Calculated properties

We ran mBEEF on BaMnCO3F2 (P6_3/m, hexagonal) and found that its calculated largest spacing between adjacent energy levels near the Fermi level is 3.617 eV and its calculated HOMO-LUMO gap is 3.617 eV.